{"formula": "MoW3S8", "sg": "Imm2", "case": "Re substituting for W (site 1 of 2), 1 in 6", "xc": "r2SCAN+rVV10", "remark": "doubtful: it includes the strain energy of another functional's geometry", "energy of substitution [eV]": 1.8}
{"formula": "monoclinic Y4AsO4Cl", "sg": "P2/m", "case": "neutral vacant O site (site 2 of 2), 30-atom simulation cell, with respect to the elemental phases", "xc": "MACE-MPA-0 (machine-learned potential)", "formation energy [eV]": 6.6}
{"formula": "WMo2Ni2", "sg": "C2/m", "xc": "WC", "calculated band gap [eV]": 0.0}
{"formula": "orthorhombic HgCs2GeCl6", "sg": "Amm2", "case": "neutral Cs self-interstitial, 30-atom simulation cell, with respect to the elemental phases", "xc": "PBE+D3(BJ)", "remark": "doubtful: it includes the strain energy of another functional's geometry", "formation energy [eV]": -0.4}